Computed values

Hf2InN (R-3m), S substituting for N, 1 in 7
functional: PBEsol
N(E) within ~0.4 eV of EF: 0.386 states/eV per atom

AlSi₂Ta₅ (Fmmm, #69)
functional: BLYP
N(E) within ~0.4 eV of EF: 0.307 states/eV per atom

Ag12Zn3Al (P4/mmm), neutral Zn vacancy (site 2 of 2), 32-atom cell
functional: LDA
N(E) within ~0.4 eV of EF: 0.294 states/eV per atom

Ga₃La₂Pd₄Si (C222, #21)
functional: PBEsol
N(E) within ~0.4 eV of EF: 0.600 states/eV per atom

Ba₄LaO₅ (I4, #79), (100)-oriented surface, film 17.1 angstroms in thickness
functional: HSE06
N(E) within ~0.2 eV of EF: 0.206 states/eV per atom

cadmium(II) selenide (P4₂/mnm, #136)
functional: HSE06
calculated energy gap: 1.65 eV
expt.: CdSe (phase not stated): band gap = 1.74 eV (bulk material)

LaPd₆Si₄ (P-6m2, #187), substitutional aluminum impurity at the silicon site (9-fold site), 1/12 substitution
functional: PBEsol
N(E) within ~0.4 eV of EF: 0.427 states/eV per atom

BaCuN (P4₂/mmc, #131)
functional: r2SCAN
unit-cell parameter a: 3.775 Å
lattice parameter c: 8.205 Å

Ga₃O₂Sc₉ (P-3m1, #164), neutral vacant scandium site (14-fold site), 28-atom simulation cell
functional: PBEsol
N(E) within ~0.4 eV of EF: 0.834 states/eV per atom

La₄O₄Sb₃ (C2, #5), neutral vacant lanthanum site (site 3 of 3), 33-atom simulation cell
functional: PBEsol
mean outward NN displacement Δr around the defect: 0.371 Å
largest displacement magnitude among host-lattice atoms: 1.595 Å

Ag2MnCr2S6 (C2/m)
functional: r2SCAN
ΔHf: -0.76 eV/atom

Al₃La₃Si₂Zn (P-62m, #189), (10-10)-oriented surface, film 12.5 angstroms in thickness
functional: LDA
remark: doubtful: it includes the strain energy of another functional's geometry
surface energy: 1.17 J/m2

SnPO3F (P21/c), sheet, 2 layers
functional: rVV10
conduction band minimum below the vacuum level: 3.40 eV

La₈NP₃S₃ (R-3m, #166), substitutional chlorine impurity at the sulfur site, 1/6 substitution
functional: r²SCAN+SOC
N(E) within ~0.4 eV of EF: 0.601 states/eV per atom

CGaMo₂ MAX phase, substitutional selenium impurity at the carbon site, 1/8 substitution
functional: vdW-DF2
N(E) within ~0.4 eV of EF: 0.646 states/eV per atom

CuPdSc₂ (Fm-3m, #225), neutral antisite palladium on the scandium sublattice, 32-atom simulation cell
functional: r2SCAN
N(E) within ~0.4 eV of EF: 0.648 states/eV per atom